DFT results

I adsorbed on the Al-terminated γ-TiAl(110) surface was studied in r2SCAN+rVV10//rev-vdW-DF2 (remark: the same calculation in rev-vdW-DF2 missed its lab check; the slab's lower magnetic state isn't used), where its adsorbate binding energy (negative = attractive) equals -2.60 eV and its formation energy (reference species: HI(g), H2(g)) equals -1.51 eV. Al(N(CH3)2)3 on Al-terminated Al3Ta(110) was studied in RPBE//rev-vdW-DF2 (remark: the same calculation in rev-vdW-DF2 missed its lab check), where its adsorbate binding energy (negative = attractive) equals -1.16 eV and its energy of formation from Al(s), CH4(g), NH3(g) and H2(g) equals 5.30 eV. Within r2SCAN+rVV10 in VASP, Ti(OiPr)4 adsorbed on Si0.5Ge0.5(100)-(2×1), with one H on each dimer atom (coverage 0.41 per nm², intact) (remark: not checked against measurements; one random arrangement of the alloy) is found to have an electronic adsorption energy ΔE_ads, exothermic negative of -0.79 eV. NH3 adsorbed on Ru(0001) precovered with 1.3 dmbd per nm² (1.59 nm² cell, dmbd: 2,3-dimethylbutadiene) was studied in RPBE//rev-vdW-DF2 (remark: the same calculation in rev-vdW-DF2 missed its lab check on clean surfaces), where its adsorbate binding energy (negative = attractive) equals -0.48 eV.